A Mo interstitial in alpha-Al2O3 (space group R-3c, no. 167) (charge +2, spin 1, about S6 symmetry, nucleus: Al with 6 O at 1.81 to 2.03 Å, 2.88 Å from the atom with the most spin, mean of 6 alike) was studied in DD-PBE0 on HSE06 geometries (remark: the isotropic part lacks core polarization), where its ²⁷Al isotropic hyperfine coupling constant equals 3.12 MHz and its ²⁷Al anisotropic hyperfine constant b (A∥ = a + 2b) equals 0.71 MHz. Within PBEsol on HSE06 geometries, a Pd atom occupying an Al lattice site in AlN (charge 0, spin 3/2, about C3v symmetry, nucleus: Al with 4 N at 1.88 to 1.89 Å, 3.11 Å from the atom with the most spin, mean of 3 alike) (remark: the isotropic part lacks core polarization) is found to have a ²⁷Al isotropic hyperfine coupling constant of -0.08 MHz and a ²⁷Al anisotropic hyperfine constant b (A∥ = a + 2b) of 0.52 MHz.